Within DFT (PBEsol), a neutral Pb vacancy in ScPb2NbO6 (Amm2) (30-atom cell) is found to have an average outward movement of the atoms coordinating the defect site of 0.239 Å and a displacement d_max of the most displaced host atom of 0.673 Å. Ga2Al2ZnCdO8 (Imm2) was studied in DFT (PBEsol), where its ΔH_mix relative to CdZnGa4O8 (F-43m) and CdZnAl4O8 (F-43m) equals 4.978 meV/atom.